Computed values

compound	symmetry	case	functional	result	experiment
cobalt	Fd-3m	-	r2SCAN	magnetic moment per atom 1.9 μB per atom	Co (P63/mmc): saturation moment per atom = 1.7 μB (bulk)
YLuTa2O8	P2	-1.2% biaxial strain in the (010) plane	PBEsol	harmonic mean of the directional hole effective masses 1.940 m_0; strain energy 4.143 meV/atom; direction-averaged in-plane stress σip (positive for tension) -4.464 GPa	-